Simulation summary

a V_O–2H complex near the a-Al2O3/monolayer MoS2 interface (at a depth of 1.5 Å in amorphous Al2O3 from interface 1) was studied in HISS (remark: one site in one model; one charge is only metastable; includes a wider rearrangement of the stack; the defect moves or rebonds away from this site; the same calculation in HSE06 missed its lab check), where its +2/0 transition energy above the valence-band top of single-layer MoS2 equals 2.34 eV.